Computed values

With r2SCAN meta-GGA, we obtain for ordered Ga0.4Al0.6 (R-3m, No. 166) a Ga 4s partial density of states at the Fermi level per eV per Ga atom of 0.13, a Ga 4p partial density of states at the Fermi level per eV per Ga atom of 0.25 and an Al 3p partial density of states at the Fermi level per eV per Al atom of 0.24.